[LAK on r2SCAN geometries] amorphous In-Ga-Zn-O (In:Ga:Zn = 5:1:6), In atom (neighbours O at 2.06, 2.06, 2.14, 2.15 and 2.18 Å; nearest metal Zn at 3.18 Å; 2.43 Å from the defect) at interstitial H (charge +1; as a hydroxyl; nearest metals Zn at 2.3 Å, In at 2.4 Å, In at 2.5 Å, Zn at 2.6 Å and In at 3.0 Å) (remark: such values missed their lab check, which had only other elements; a learned potential made the glass): C_Q (e²qQ/h) of ¹¹⁵In = 168 MHz, quadrupole asymmetry parameter η = 0.65
[rev-vdW-DF2] bond scission of adsorbed CCHCHCHCO that gives CCHCHCHC* and O* on nickel (111) (remark: not checked against measurements): ΔE of reaction with adsorbates at infinite separation = -0.65 eV
[r²SCAN] CuAl (C2/m), silicon replacing copper, the 2a Cu site, cell with β = 125°: relaxation volume V_rel calculated with a supercell of 240 lattice sites = 3.9 Å³, nearest defect atom–Cu distance = 2.48 Å, Bader charge of the Si defect atom = -1.54 e
[PBEsol on rescaled r2SCAN geometries] TiAl (P4/mmm), freestanding (111) thin film (t = 0.69 nm), indices of the four-atom cell, 3 atomic layers (remark: functionals differ widely on its moments; another spin state competes): max. site magnetic moment = 0.11 μ_B, lowest site magnetic moment (largest moment taken as positive) = 0.00 μ_B, sum of local magnetic moments per 6-atom cell = 0.25 μ_B
[r2SCAN+rVV10] amorphous SiO2 with 4.1 OH per nm², etch step (*O)Si(OH)3 + H2O(g) → *OH + Si(OH)4(g) (H2O breaking the last Si-O back bond; once the site has reacted with 2 H2O), at the Si that starts bonded to O at 1.62, O at 1.63, O at 1.63 and O at 1.63 Å, whose 1.63 Å bond breaks, 1.45 nm² cell (remark: not checked against measurements; one patch of a glass that a learned potential made; one site of one small amorphous model; the surface is metastable, as it has a lower form): reactant adsorption energy (negative if bound) = -0.71 eV, energy of the separated products relative to the separated reactants = 0.79 eV, energy of the adsorbed products relative to the separated reactants = -0.13 eV, desorption energy of the gas-phase product = 0.92 eV
[r2SCAN+rVV10] 5-layer stack of BN in Ab Ca Ab Bc Ca stacking, sites lettered from the bottom, anions in capitals (remark: not checked against measurements): VB maximum position w.r.t. the vacuum above the slab (at 0.95 of the Γ→K segment) = -5.770 eV, VBM weight on layer 1 from the bottom = 14 %, VBM weight on layer 2 from the bottom = 78 %, VBM weight on layer 3 from the bottom = 7 %, VBM weight on layer 4 from the bottom = 0.00 %, VBM weight on layer 5 from the bottom = 0.00 %
[CCSD(T)//PBE0-D3(BJ)] gas-phase reaction CF3CHO → CF2CO + HF (remark: not checked against measurements): ΔH_rxn at 298 K = 194.3 kJ/mol
[ωB97M(2)//PBE0-D3(BJ)] gas-phase reaction SeH(NHMe) → SeH + NHMe (remark: not checked against measurements): bond dissociation enthalpy at 298 K = 225.9 kJ/mol
[DD-RSH-CAM] MgO (Fm-3m), Hf on Mg's site (remark: spin-orbit coupling matters here, and is left out; less sure for a partly filled d or f shell; the host's gap may be too wide): transition level ε(2+/1+) measured from the VBM = 6.92 eV, transition level ε(2+/1+) measured down from the CBM = 1.61 eV, transition level ε(1+/0) measured from the VBM = 7.82 eV, transition level ε(1+/0) measured down from the CBM = 0.70 eV
[r²SCAN] ZrN (Fm-3m), interstitial chlorine (Cl_{i}) diffusion, at rest Cl takes a site of N and pushes that atom out, at the highest saddle for diffusion in three dimensions, Cl next to 4 Zr and 4 N, host N displaced off the lattice sites (remark: rough, from a coarse k-mesh): relaxation volume ΔV_rel = 27.3 Å³
[r2SCAN+rVV10] O-deficient, Ca-doped monoclinic Hf0.5Zr0.5O2 (P21/c), 3.12% of cation sites holding Ca and 1.56% of O sites empty for charge neutrality, clamped to the polar phase's (001) plane at -2% biaxial strain, in its own lowest orientation, one quasi-random Zr16Hf15CaO63 cell: crystallographic density = 7.961 g/cm³, effective polar vibrational mode frequency = 364 cm⁻¹
[r²SCAN] amorphous InGaZnO4 (cooled at 270 K/ps), O atom (bonded to 1 In and 2 Ga at 1.82 to 2.25 Å), defect-free, quenched sample 2 (remark: such values missed their lab check; a learned potential made the glass): ¹⁷O quadrupole coupling constant (C_Q) = 4.62 MHz, quadrupole asymmetry parameter η = 0.53
[rev-vdW-DF2] reaction Rh(C2H4)2(Cp)* → Rh(C2H4)(Cp)* + C2H4* on Si-terminated MnP-type RhSi(011) (axes b < a < c) (remark: this method missed its lab check): E_TS − E_IS, with the adsorbed reactant as initial state = 0.57 eV, transition-state energy relative to the gas-phase reactant = -0.39 eV
[r2SCAN molecular dynamics] NH2/NH-terminated amorphous Si3N4 after structural rearrangement, recoil ejection of Si(NH2) from the surface, kick along the outward normal to the group Si(NH2) as a whole, which has 3 Si-N bonds to the surface and whose Si lies 2.25 Å below the highest atom, 1.16 nm² cell at 0 K, one trajectory after a recoil of 15.18 eV (remark: a learned potential made the glass): maximum displacement magnitude among slab atoms when the Si(NH)(NH2) has just cleared the surface = 1.66 Å
[r2SCAN+rVV10//rev-vdW-DF2] Langmuir–Hinshelwood step AlH3Cl* + MoOCl3* → MoHOCl3* + AlH2Cl* on Mo(110) (remark: this method puts whole depositions too far uphill; a bond is so stretched that an adsorbate may be little more than its pieces): ΔE of reaction with adsorbates at infinite separation = 0.04 eV
[LAK on r2SCAN geometries] Ga-Zn-O in the amorphous phase (Ga:Zn at. ratio 1:2), O atom (bonded to 4 Zn; 3.05 Å from the defect) at an O vacancy (charge 0; the missing O was bonded to 4 Zn; nearest metals Zn at 1.5 Å, Zn at 1.5 Å, Zn at 1.8 Å, Ga at 2.9 Å and Zn at 3.0 Å) (remark: such values missed their lab check; a learned potential made the glass): ¹⁷O quadrupole coupling constant (C_Q) = -2.75 MHz
[one-shot HSE06 on r2SCAN+rVV10 orbitals and geometries] free-standing α-Al2O3(01-12) thin film (corundum, R-3c, 8 cation layers), indexed on a 4.8 × 4.8 × 13.0 Å cell, at +2% biaxial strain, bare (remark: this method missed its lab check; the k-mesh can miss a band edge): ionization energy (IE) from the bulk VBM to the mean vacuum level of the two faces = 8.03 eV
[harmonic transition-state theory on RPBE//rev-vdW-DF2] the reaction Al(N(CH3)3)* → Al* + N(CH3)3* on Ir(111): log10(k_f/s⁻¹) at 200 °C = -0.9, log10(k_f/s⁻¹) at 300 °C = 1.6, log10(k_f/s⁻¹) at 400 °C = 3.3, base-10 logarithm of the per-site reverse rate constant in s⁻¹ at 300 °C and unit coverages = 11.8
[PBE0-D3(BJ)//ωB97X-D3(BJ)] gaseous Fe(C4H6)(CO)2, name: (butadiene)dicarbonyliron (remark: not checked against measurements): VDE of the anion = 1.96 eV
[HSE06 + transition-state theory with a kT/h prefactor] V_O near the a-HfO2/a-In3GaZn2O8 interface, 6.3 Å into the amorphous In3GaZn2O8 from interface 2, total charge +2, reaction: H in the O vacancy + H on a nearby anion → the vacancy + H2 (remark: one path at one site in one model; an end point may not be fully relaxed; not checked against measurements): base-10 logarithm of the zero-point-corrected forward rate in s⁻¹ at 125 °C = -4.6, base-10 logarithm of the zero-point-corrected forward rate in s⁻¹ at 400 °C = 2.8
[DD-PBE0 on r2SCAN geometries] additional aluminum atom in the amorphous In2O3 matrix, charge +3, mean over cells (remark: not checked against measurements; a learned potential made the glass): barrier for 10 Å migration out of its deepest site = 3.17 eV
[r2SCAN+rVV10] clean W(110) surface, reaction HfCp(NMe2)3 → Hf(C5H5)(NMe2)2* + NMe2* (HfCp(NMe2)3 = (cyclopentadienyl)tris(dimethylamido)hafnium) at a full inhibitor layer of thiophene (bound by thiophene → C4H4S*; 2.7 per nm²), 1.48 nm² cell (remark: other bonds change too): reacting Hf-N distance at the transition state = 2.78 Å, reacting Hf-W distance at the transition state = 4.58 Å, reacting N-W distance at the transition state = 2.46 Å
[r2SCAN with HSE06 band edges] m-HfO2, silicon replacing hafnium, in the growth that favours it most, with chemical potentials relative to the elements of 0 eV for Si and -2.11 eV for Hf (remark: not checked against measurements): formation energy ΔE_f with the Fermi level at the center of the bandgap = 2.78 eV
[B3LYP-D4/C-PCM] Si–N bond cleavage in the silicon nitride cluster model SiF3-N(SiH3)2 by HF with HCl in aqueous solution, 3 further explicit waters, etchant at 1 mol/L, its parts already together, associative path (remark: this method missed its lab check; ωB97M-V's Si-N barriers are far below those from measured etch rates): Gibbs free energy increase at 25 °C between the two points that define the ωB97M-V barrier = 45.6 kJ/mol